Compound, Symmetry, Case, Theory, Remark, Direction-averaged hole mass mh (harmonic mean) [m0]
Al1 Ga2 In1 O6, P-3m1, +1% biaxial strain in the (0001) plane, GLLB-SC, doubtful, 2.019